Simulation summary

According to r²SCAN + Kubo-Greenwood on PBEsol geometries, vacancies created by randomly removing Si atoms in dinickel silicide [Pnma, no. 62] (12.0 per 100 lattice sites, or 36% of the Si sites, begun with parallel moments, atoms at rest, averaged over directions) (remark: the lattice partly rebuilt itself on relaxing; not fully relaxed; this functional tends to overestimate metals' moments) has a single-spin-channel residual resistivity ρ0 (spin parallel to the initial magnetisation) of 200 micro-ohm cm and a single-spin-channel residual resistivity ρ0 (spin antiparallel to the initial magnetisation) of 220 micro-ohm cm.
According to PBEsol ΔSCF on r²SCAN+rVV10 geometries, an O atom (bonded to S, and to 2 Mo of the surface; one of 2 alike) of intact adsorbed SO2 on bare Mo(110) surface (coverage 0.89 per nm²) (remark: at best metastable, as a reacted form is lower) has an O 1s binding energy (referenced to the Fermi level, calibrated to one measured line) of 531.18 eV.
According to optB86b-vdW on r²SCAN geometries, beryllium diffusion via vacancies in vanadium nitride [P-6m2, no. 187] (on V's site, paired with a vacancy of V) (remark: not checked against measurements; a structure wasn't relaxed in its final electronic state) has an impurity–vacancy binding energy (positive if attractive) of 1.17 eV.
At the PBEsol on rescaled r²SCAN geometries level, a suspended 0.57 nm diameter [100]-oriented nanowire of ditungsten nitride [I41/amd, no. 141] (9 atoms per repeat, as W6N3) (remark: not checked against measurements; partly reconstructed from the ideal cut) shows an E − E_bulk per atom at 0 K of 1.414 eV/atom and an excess energy per unit nominal surface area at 0 K of 2.68 J/m^2.